We ran HSE06 on orthorhombic Zr2Pd2LiAg in Amm2 and found that its lowest zone-center optical phonon frequency (negative if imaginary) is 21.67 cm⁻¹.